DFT results

DFT-PBEsol run on PtZn2In (I-4m2), on the lattice of PtAu2In finished: density of states within about 0.2 eV of the Fermi level = 0.318 states/eV per atom, mean Fermi velocity = 7.869 10⁵ m/s, Drude plasma energy (mean over directions) = 5.993 eV, Drude plasma energy (in the basal plane) = 6.616 eV, Drude plasma energy (along c) = 4.494 eV, resistivity times mean free path, ρλ (mean over directions) = 14.77 10⁻¹⁶ Ω m²
HSEsol run on Ta2PtPd (Cmmm), +1.5% (001) biaxial strain finished: density of states within about 0.2 eV of the Fermi level = 0.476 states/eV per atom, mean Fermi velocity = 6.639 10⁵ m/s, mean in-plane stress, positive in tension = 8.228 GPa
r²SCAN+D3(BJ) run on Al5Ge (Cmmm) finished: density of states within about 0.2 eV of the Fermi level = 0.377 states/eV per atom
TM run on Ti4S5 (I4/m) finished: density of states within about 0.2 eV of the Fermi level = 0.684 states/eV per atom